{"compound": "Zn3Au2Rh", "space_group": "P4/mmm, tetragonal", "method": "DFT (LDA)", "DOS within ~0.2 eV of EF [states/eV per atom]": 0.254}
{"compound": "TaNiGe", "space_group": "Pnma", "system": "(001) surface, 7.1 Å film", "method": "r²SCAN+rVV10", "DOS within ~0.2 eV of EF [states/eV per atom]": 0.822}